DFT results

* Cs3SrTlPb3 (P21/m): DFT (r2SCAN) E_form -0.39 eV/atom